DFT results

- amorphous InGaZnO_x (In/Ga/Zn molar ratio 5/1/6), O atom (bonded to 1 In, 1 Ga and 2 Zn; 2.79 Å from the defect) at an O vacancy with one H 2.7 Å away (charge -1; as H on metal; the missing O was bonded to 1 In and 3 Zn; the metals nearest to the vacant site are Zn at 1.6 Å, Zn at 1.8 Å, In at 2.0 Å, Zn at 2.2 Å and Zn at 3.1 Å): r²SCAN (remark: not checked against measurements; a learned potential made the glass; it may ionize in a larger cell; metals trap two of the electrons, and in HSE06 such forms are almost never as stable as charge +1; without the cell's charged background, about 0.2 eV higher per unit of positive charge; with the core hole its sign may differ) initial-state O 1s core-level binding energy shift relative to the O average in the defect-free film 0.49 eV, ΔEB(O 1s, initial state) with respect to the same site in the defect-free cell -0.02 eV
- a-Ga-Zn-O (cation ratio Ga:Zn = 1:5), O atom (bonded to 4 Zn; 3.15 Å from the defect) at an O vacancy holding one H (charge -1; as H on metal; the missing O was bonded to 5 Zn; nearest metals Zn at 2.0 Å, Zn at 2.0 Å, Zn at 2.2 Å, Zn at 2.4 Å and Zn at 2.5 Å): r²SCAN (remark: not checked against measurements; a learned potential made the glass; it may ionize in a larger cell; metals trap two of the electrons, and in HSE06 such forms are almost never as stable as charge +1; without the cell's charged background, about 0.2 eV higher per unit of positive charge; with the core hole its sign may differ) initial-state O 1s core-level binding energy shift relative to the O average in the defect-free film -0.40 eV, ΔEB(O 1s, initial state) with respect to the same site in the defect-free cell 0.14 eV
- a-In-Zn-O (cation ratio In:Zn = 1:1), O atom (bonded to 2 In and 2 Zn; 3.15 Å from the defect) at an O vacancy (charge 0; the missing O was bonded to 1 In and 3 Zn; nearest metals In at 1.9 Å, Zn at 2.0 Å, Zn at 2.3 Å, Zn at 2.4 Å and In at 2.9 Å): r²SCAN (remark: not checked against measurements; a learned potential made the glass; it may ionize in a larger cell; with the core hole its sign may differ) initial-state O 1s core-level binding energy shift relative to the O average in the defect-free film -0.33 eV, ΔEB(O 1s, initial state) with respect to the same site in the defect-free cell -0.12 eV
- a-In-Zn-O (cation ratio In:Zn = 1:3), O atom (bonded to 2 In and 1 Zn; to 2 In and 2 Zn without the defect; 1.64 Å from the defect) at interstitial H (charge +1; as a hydroxyl; nearest metals Zn at 2.2 Å, Zn at 2.5 Å, In at 2.7 Å, In at 2.8 Å and Zn at 2.8 Å): r²SCAN (remark: not checked against measurements; a learned potential made the glass; without the cell's charged background, about 0.2 eV higher per unit of positive charge; with the core hole its sign may differ) initial-state O 1s core-level binding energy shift relative to the O average in the defect-free film -0.15 eV, ΔEB(O 1s, initial state) with respect to the same site in the defect-free cell 0.08 eV
- a-In-Ga-O (cation ratio In:Ga = 1:5), O atom (bonded to 3 Ga; 3.29 Å from the defect) at interstitial H (charge +1; as a hydroxyl; nearest metals Ga at 2.5 Å, Ga at 2.6 Å, In at 2.8 Å, Ga at 2.8 Å and In at 2.9 Å): r²SCAN (remark: not checked against measurements; a learned potential made the glass; without the cell's charged background, about 0.2 eV higher per unit of positive charge; with the core hole its sign may differ) initial-state O 1s core-level binding energy shift relative to the O average in the defect-free film 0.41 eV, ΔEB(O 1s, initial state) with respect to the same site in the defect-free cell 0.04 eV
- amorphous InGaZnO_x (In/Ga/Zn molar ratio 3/2/1), O atom (bonded to 3 In and 1 Ga; 2.93 Å from the defect) at an O vacancy with one H 2.9 Å away (charge -1; as H on metal; the missing O was bonded to 1 In, 1 Ga and 2 Zn; the metals nearest to the vacant site are Ga at 1.7 Å, In at 1.9 Å, Zn at 2.2 Å, Zn at 2.3 Å and In at 3.6 Å): r²SCAN (remark: not checked against measurements; a learned potential made the glass; it may ionize in a larger cell; metals trap two of the electrons, and in HSE06 such forms are almost never as stable as charge +1; without the cell's charged background, about 0.2 eV higher per unit of positive charge; with the core hole its sign may differ) initial-state O 1s core-level binding energy shift relative to the O average in the defect-free film 0.56 eV, ΔEB(O 1s, initial state) with respect to the same site in the defect-free cell 0.05 eV
- amorphous InGaZnO_x (In/Ga/Zn molar ratio 1/4/1), O atom (bonded to 1 In, 1 Ga and 1 Zn; 2.55 Å from the defect) at interstitial H (charge +1; as a hydroxyl; nearest metals Ga at 2.3 Å, Zn at 2.4 Å, Zn at 2.4 Å, Ga at 2.7 Å and Ga at 3.0 Å): r²SCAN (remark: not checked against measurements; a learned potential made the glass; without the cell's charged background, about 0.2 eV higher per unit of positive charge; with the core hole its sign may differ) initial-state O 1s core-level binding energy shift relative to the O average in the defect-free film -0.34 eV, ΔEB(O 1s, initial state) with respect to the same site in the defect-free cell 0.10 eV
- amorphous InGaZnO_x (In/Ga/Zn molar ratio 4/1/1), O atom (bonded to 2 In and 1 Ga; 3.76 Å from the defect) at an O vacancy holding two H (charge 0; as two H on metals; the missing O was bonded to 3 In and 1 Zn; nearest metals In at 2.2 Å, Zn at 2.2 Å, In at 2.3 Å, In at 2.5 Å and Ga at 3.2 Å): r²SCAN (remark: not checked against measurements; a learned potential made the glass; with the core hole its sign may differ) initial-state O 1s core-level binding energy shift relative to the O average in the defect-free film -0.24 eV, ΔEB(O 1s, initial state) with respect to the same site in the defect-free cell 0.07 eV